Simulation summary

hexagonal TaAl3N4(21-30) [P63mc, no. 186] by r²SCAN => surface energy 2.2 J/m²
Hf2Os4AlSb [P4/mmm], (001) surface by r²SCAN => surface energy 2.7 J/m²
Sc2ZrRe5 [R-3m], (01-15) surface by r²SCAN => surface energy 2.8 J/m²
Ti3AlC2 [P63/mmc], (0001) surface by r²SCAN => surface energy 2.1 J/m²